Computed values

Crystal	System	Method	Remark	Absolute height of the 1st of 3 peaks in the oxygen K-edge absorption spectrum [Mb]	O K-edge XAS peak cross-section (peak 2 of 3) [Mb]	O K-edge absorption cross section at the 3rd of 3 peaks [Mb]
amorphous InGaZnO4 cooled from the melt at 3 K/ps	O atom (neighbours Ga at 1.87 Å (which has 4 O), In at 2.17 Å (5 O), In at 2.20 Å (5 O), Zn at 2.36 Å (4 O)), defect-free, quenched sample 3, 1 eV broadening, energy scale calibrated to ZnO's measured peak	r²SCAN with half a core hole	not checked against measurements; a learned potential made the glass	1.06	1.00	0.46